{"compound": "H at an interstitial site in amorphous In-W oxide (In:W = 5:1 at. ratio)", "system": "165-atom sample no. 3", "method": "DD-PBE0 + transition-state theory with r2SCAN prefactors", "remark": "a learned potential made the glass; the activation energy is too high, to judge by measurements on In-Ga-Zn oxides", "activation energy for defect diffusion (charge +1, 100–400 °C) [eV]": 1.12, "log D0 (base 10, D0 in cm²/s) from the Arrhenius relation D = D0 exp(-Ea/kT), q = +1, 100 to 400 °C": -1.7}
{"compound": "V_O defect in amorphous In2O3", "system": "180-atom sample no. 4", "method": "HISS + transition-state theory with r2SCAN prefactors", "remark": "a learned potential made the glass; not checked against measurements", "activation energy for defect diffusion (charge +2, 100–400 °C) [eV]": 1.60, "log D0 (base 10, D0 in cm²/s) from the Arrhenius relation D = D0 exp(-Ea/kT), q = +2, 100 to 400 °C": 0.0}
{"compound": "H_i defect in amorphous In-Ga-Zn oxide, cation ratio In:Ga:Zn = 2:1:1", "system": "171-atom sample no. 3", "method": "DD-PBE0 + transition-state theory with r2SCAN prefactors", "remark": "a learned potential made the glass; the activation energy is too high, to judge by measurements", "activation energy for defect diffusion (charge +1, 100–400 °C) [eV]": 1.30, "log D0 (base 10, D0 in cm²/s) from the Arrhenius relation D = D0 exp(-Ea/kT), q = +1, 100 to 400 °C": -0.5}
{"compound": "H interstitial defect in amorphous SnO2", "system": "mean over samples", "method": "DD-PBE0 + transition-state theory with r2SCAN prefactors", "remark": "a learned potential made the glass; the activation energy is too high, to judge by measurements on In-Ga-Zn oxides", "activation energy for defect diffusion (charge +1, 100–400 °C) [eV]": 1.26}
{"compound": "interstitial H in amorphous In-Al-Zn oxide (In:Al:Zn = 3:1:2)", "system": "154-atom sample no. 6", "method": "HISS + transition-state theory with r2SCAN prefactors", "remark": "a learned potential made the glass; the activation energy is too high, to judge by measurements on In-Ga-Zn oxides", "activation energy for defect diffusion (charge +1, 100–400 °C) [eV]": 1.10, "log D0 (base 10, D0 in cm²/s) from the Arrhenius relation D = D0 exp(-Ea/kT), q = +1, 100 to 400 °C": -1.5}
{"compound": "H_i defect in amorphous In-Sn-Zn oxide, cation ratio In:Sn:Zn = 4:1:1", "system": "150-atom sample no. 2", "method": "HSE06 + transition-state theory with r2SCAN prefactors", "remark": "a learned potential made the glass; the activation energy is too high, to judge by measurements on In-Ga-Zn oxides", "activation energy for defect diffusion (charge +1, 100–400 °C) [eV]": 1.13, "log D0 (base 10, D0 in cm²/s) from the Arrhenius relation D = D0 exp(-Ea/kT), q = +1, 100 to 400 °C": -1.3}